Calculated properties

When SnPt2Ti2Si (P-4m2, #115) is calculated with TM, the energy of mixing from TiPtSn and TiPtSi in the F-43m structure is 23.59 meV/atom.